Calculated properties

bare monoclinic HfO2(001), surface Hf atom (bonded to 6 O, and to O of the adsorbate; 1.2 Å below the adsorbate-free surface's top heavy atom) beside adsorbed atomic O, coverage 0.95 per nm² by HSE06 ΔSCF on r²SCAN+rVV10 geometries (remark: its lab check passed, but had no case like this; the surface is metastable, as it has a lower form; less sure for a transition metal in a compound) -> Hf 4f7/2 binding energy shift relative to the substrate peak -0.02 eV